the reaction CH3CCHC(CH3)O* → CH3CCHC(CH2)O* + H* on Mo(110) by RPBE//rev-vdW-DF2 → E_a from the adsorbed reactant 0.69 eV
CH3C(CH)C(CH)CH3* → CH3C(C)C(CH)CH3* + H* on Ru(10-11) by rev-vdW-DF2 (remark: this method missed its lab check) → E_a from the adsorbed reactant 0.30 eV
surface reaction cyclo[C(CH2CH3)(SiH3)CHCHCHCH](ads) → EtCp(ads) + SiH3(ads) on Ru/Si-terminated RuSi(110) (CsCl structure) by optB88-vdW//rev-vdW-DF2 (remark: the same calculation in rev-vdW-DF2 missed its lab check; it probably has a faster way to split) → E_a from the adsorbed reactant 1.09 eV, E_TS − E(gas-phase reactant) -1.08 eV
reaction Ni(dmap)* → Ni(CH3N(CH3)CH2C(CH3)O)* + H* on Ni/Si-terminated NiSi(010) (axes b < a < c), dmap: 1-dimethylamino-2-propoxide by RPBE//rev-vdW-DF2 (remark: the barrier may be too low, as DFT didn't follow the whole path) → E_a from the adsorbed reactant 1.59 eV
c-[CCCH(O)CHCHCH]* → CHCHCHCCCHO* on Rh(211) by optB88-vdW//rev-vdW-DF2 (remark: the same calculation in rev-vdW-DF2 missed its lab check) → E_a from the adsorbed reactant 0.85 eV
TiSi2(131) surface step SiCl2F2(ad) → SiCl2F(ad) + F(ad) (Strukturbericht C54, Si/Ti-terminated, cell edges a < b < c) by optB88-vdW//rev-vdW-DF2 (remark: the same calculation in rev-vdW-DF2 missed its lab check; DFT didn't follow the whole path) → E_a from the adsorbed reactant 0.30 eV, E_TS − E(gas-phase reactant) -0.47 eV
SiH2N(CH3)2_ads → SiHN(CH3)2_ads + H_ads on silicon-terminated tetragonal MoSi2(112) by RPBE//rev-vdW-DF2 → E_a from the adsorbed reactant 0.62 eV
splitting of Ti(HF)(NH)F* into Ti(NH)F* + HF* on the mixed nitrogen/titanium-terminated TiN(100) surface by r2SCAN+rVV10//rev-vdW-DF2 (remark: the same calculation in rev-vdW-DF2 missed its lab check; freeing the products takes more than this barrier; a reactant or product has no intact minimum) → E_a from the adsorbed reactant 0.25 eV
reaction AlCpCl2* → AlCpCl* + Cl* on Al-terminated γ-TiAl(110) by RPBE//rev-vdW-DF2 → E_a from the adsorbed reactant 0.11 eV, E_TS − E(gas-phase reactant) -0.71 eV
the reaction TiCp2* → Ti(Cp)* + (Cp)* on Al-terminated Al3Ti(110) by RPBE//rev-vdW-DF2 (remark: a bond is so stretched that an adsorbate may be little more than its pieces; the top lies below the separated reactants or products) → E_a from the adsorbed reactant -0.01 eV
fragmentation of adsorbed Ta(CH3)3 into Ta(CH3)2 and CH3 adspecies on Al-terminated Al3Ta(110) by RPBE//rev-vdW-DF2 (remark: the saddle has no imaginary mode on a rigid slab) → E_a from the adsorbed reactant 0.50 eV
CH3CHCHC* → CH2CHCHC* + H* on Ir(211) by optB88-vdW//rev-vdW-DF2 (remark: the same calculation in rev-vdW-DF2 missed its lab check) → E_a from the adsorbed reactant 0.58 eV